Calculated properties

When BaPrZnSbO<sub>6</sub> [R3] is calculated with HSE06 (remark: 4f levels left out), the calculated smallest valence-to-conduction band separation at the same k-point is 4.01 eV and the calculated band gap including spin-orbit coupling is 3.96 eV. When LiSr<sub>3</sub>MoO<sub>6</sub> [C2/c] is calculated with r2SCAN, the bulk modulus B<sub>0</sub> is 103 GPa.